First-principles data

hexagonal Ti2 Zr1 [P6/mmm] / r²SCAN / largest atomic moment: 0.78 μB / magnetisation: 0.00 T / size of the spin polarisation at Fermi level: 0.00 % / lead of parallel spins over the best other order: -17 meV per magnetic atom
tetragonal Al1 Tc1 V1 [I4mm] / r²SCAN / density: 6.92 g/cm³ / energy above competing phases: -29 meV/atom / cohesive energy: 5.33 eV/atom / states at Fermi level: 0.30 per eV per atom
tetragonal Bi2 Si1 Zn1 [I-42d] / r²SCAN+rVV10 / free path beyond which half of the heat is carried at 300 K by the Boltzmann equation in r2SCAN: 202.2 nm / share of the heat-carrying phonons' scattering that is by four-phonon collisions at 300 K by the Boltzmann equation in r2SCAN: 30.4 %
monoclinic B2 Fe5(20-1) [C2/c] / r²SCAN+rVV10 / work function: 4.80 eV
trigonal As1 Sb4 Te7 [P-3m1] / r²SCAN+rVV10, from the Fermi surface / mean plasma frequency: 2.12 eV
Cu2Al2TeSe3 [C2] / r²SCAN / lattice thermal conductivity along a at 300 K by the Boltzmann equation in r2SCAN: 6.11 W/(m K) / lattice thermal conductivity along b at 300 K by the Boltzmann equation in r2SCAN: 5.44 W/(m K) / lattice thermal conductivity along c at 300 K by the Boltzmann equation in r2SCAN: 5.81 W/(m K) / free path beyond which half of the heat is carried at 300 K by the Boltzmann equation in r2SCAN: 151.8 nm / mean lattice thermal conductivity with one isotope of each element at 300 K by the Boltzmann equation in r2SCAN: 5.80 W/(m K) / share of the heat-carrying phonons' scattering that is by four-phonon collisions at 300 K by the Boltzmann equation in r2SCAN: 13.5 %
orthorhombic Pt1 Ta1 [Pmma] / r²SCAN / volume: 16.2 Å³/atom
monoclinic Co4 Fe1 Ga1 [C2/m] / r²SCAN / density: 8.71 g/cm³ / energy above competing phases: 55 meV/atom / cohesive energy: 4.52 eV/atom / states at Fermi level: 0.68 per eV per atom
Er2CuCd [Fm-3m] / r²SCAN / shear modulus: 28 GPa / Young's modulus: 74 GPa
MgVO3 [Cmcm], temperature: 300 / Boltzmann equation in PBEsol (remark: without scattering by spins) / mean lattice thermal conductivity at 300 K by the Boltzmann equation in PBEsol: 10.62 W/(m K) / lattice thermal conductivity in its worst direction at 300 K by the Boltzmann equation in PBEsol: 9.09 W/(m K) / ratio of the best direction's lattice thermal conductivity to the worst's at 300 K by the Boltzmann equation in PBEsol: 1.30
tetragonal Pt1 Si1 Sm1(103) [I41md] / r²SCAN / surface energy: 1.51 J/m2
orthorhombic Au1 Ge4 [Ccce], compare: elements / PBEsol / volume in PBEsol: 18.66 Å³ per atom / formation energy in PBEsol: 0.092 eV per atom